- In2 S2 Te1 (I41md, tetragonal): hybrid DFT (HSE06) formation enthalpy -0.59 eV per atom
- In2 S5 Si2 Te1 (Cm, monoclinic): r2SCAN+D3(BJ) formation enthalpy -0.71 eV per atom
- Cu2 Ga1 In1 S1 Se3 (P1, triclinic): SevenNet-0 (machine-learned potential) formation enthalpy -0.48 eV per atom
- Hf2CrN3 (Immm): AM05 (remark: doubtful: it includes the strain energy of another functional's geometry) formation enthalpy -1.37 eV per atom
- La1 Li4 Rh2 (I4/mmm, tetragonal): r2SCAN+SOC formation enthalpy -0.07 eV per atom
- Pb1 S3 Se1 Sn3 (Cm, monoclinic): AM05 formation enthalpy -0.43 eV per atom
- LiSb3O4Cl2 (Amm2): PBEsol+D3 formation enthalpy -1.50 eV per atom
- As2 Be2 Ca1 (P-3m1, trigonal): DFT (r2SCAN) formation enthalpy -0.76 eV per atom
- Hg1 Pb3 Se4 (P4/mmm, tetragonal): DFT (LDA) (remark: doubtful: it includes the strain energy of another functional's geometry) formation enthalpy -0.37 eV per atom
- Au1 H4 N1 S4 W1 (I-4, tetragonal): vdW-DF2 formation enthalpy -0.49 eV per atom
- Ca2Pt2Ga (Immm): TPSS (remark: doubtful: it includes the strain energy of another functional's geometry) formation enthalpy -0.89 eV per atom
- Hf1 K2 Nb1 O6 (Fm-3m, cubic): DFT (r2SCAN) formation enthalpy -2.82 eV per atom
- Al1 Cr6 Si1 (P4/mmm, tetragonal): optB88-vdW (remark: doubtful) formation enthalpy -0.02 eV per atom
- Bi1 Cu1 O8 W2 (P1, triclinic): DFT (r2SCAN) formation enthalpy -1.89 eV per atom
- Ta2Nb3VC6 (P3m1): DFT (r2SCAN) formation enthalpy -0.67 eV per atom
- Ti2ZnAl3 (P63/mmc): PET-OMAD-S (machine-learned potential) formation enthalpy -0.35 eV per atom